{"formula": "Sn2O(SO4)", "sg": "P-421c", "xc": "DFT (r2SCAN)", "α_e": 9.12, "hole Fröhlich parameter α_h": 6.82, "effective longitudinal optical phonon frequency [meV]": 39}
{"formula": "ordered Cd0.5Zn0.5Te", "sg": "P-4m2, tetragonal", "xc": "r2SCAN+rVV10", "vibrational free energy at 50 K [meV per atom]": 20, "vibrational free energy at 100 K [meV per atom]": 12, "vibrational free energy at 200 K [meV per atom]": -17, "vibrational free energy at 298 K [meV per atom]": -57, "vibrational free energy at 600 K [meV per atom]": -225, "vibrational free energy at 1000 K [meV per atom]": -508}
{"formula": "SrTi(PO4)2", "sg": "C2/c", "case": "at 600 K", "xc": "DFT (r2SCAN)", "100 × F_cubic/F_harmonic at classical thermal displacements": 19, "percentage contribution of four-phonon processes to the scattering of heat-carrying phonons": 19, "percentage of lattice thermal conductivity from wave-like tunnelling": 38}
{"formula": "SnSe2", "sg": "Fd-3m", "xc": "HSE06 + spin-orbit coupling", "600 K conductivity-to-relaxation-time ratio (undoped) [×10¹⁸ per Ω m s]": 0.0028, "900 K conductivity-to-relaxation-time ratio (undoped) [×10¹⁸ per Ω m s]": 0.097}
{"formula": "aluminum bismuth arsenide (Al2BiAs)", "sg": "I-42d, tetragonal", "xc": "r2SCAN+rVV10 and r2SCAN", "centre wavenumber of the strongest Raman band [1/cm]": 303, "percent area of the most intense Raman band": 42, "scattering efficiency of the strongest Raman line [×10⁻⁹ per cm per sr]": 5500, "differential Raman cross section per unit volume summed over all lines [×10⁻⁹ per cm per sr]": 13000, "average electronic dielectric constant": 11.08}
{"formula": "SbSe2", "sg": "C2/m, monoclinic", "case": "free holes", "xc": "r2SCAN + spin-orbit coupling", "remark": "The undoped crystal's own electrons and holes change the coefficient by 10 μV/K or more up to 10¹⁹ per cm³ at 900 K, and the second set's often at heavier doping and lower temperature too. Those values hang on the gap, and on giving electrons and holes the same relaxation time. r2SCAN usually makes a gap too narrow. HSE06 gives these bands a gap of 1.14 eV", "900 K Seebeck coefficient when doped to 1e+18 carriers per cubic centimeter [μV K⁻¹]": 238, "900 K Seebeck coefficient when doped to 1e+19 carriers per cubic centimeter [μV K⁻¹]": 529, "900 K Seebeck coefficient when doped to 1e+20 carriers per cubic centimeter [μV K⁻¹]": 347, "900 K Seebeck coefficient when doped to 1e+21 carriers per cubic centimeter [μV K⁻¹]": 154}
{"formula": "Cu2MgSiSe2S2", "sg": "C2", "xc": "r2SCAN + spin-orbit coupling", "conductivity-to-relaxation-time ratio (undoped, most conductive direction, 900 K) [×10¹⁸ per Ω m s]": 0.00026, "σ/τ (no doping, second principal direction, T = 900 K) [×10¹⁸ per Ω m s]": 0.00025, "σ_3/τ (undoped, 900 K) [×10¹⁸ per Ω m s]": 0.00022}
{"formula": "Ba3SrZn2W2O12", "sg": "R3m", "xc": "DFT (r2SCAN)", "remark": "without LO-TO splitting", "highest optical phonon frequency at Γ [1/cm]": 828}